Computed values

ordered Hf<sub>0.75</sub>Zr<sub>0.25</sub>O<sub>2</sub> (space group #3) was studied in r2SCAN meta-GGA, where its magnetic moment equals 0.00 μ_B/atom.

Within r2SCAN meta-GGA, NdFeCoSi<sub>2</sub> (space group #119) (remark: 4f moments left out) is found to have a magnetic moment of 0.06 μ_B/atom.

BaSr<sub>3</sub>Ti<sub>4</sub>O<sub>12</sub> (space group #107) was studied in r2SCANh, where its magnetic moment equals 0.00 μ_B/atom.

Within HSE06 hybrid DFT, Mg<sub>2</sub>CdZnO<sub>4</sub> (space group #121) is found to have a magnetic moment of 0.00 μ_B/atom.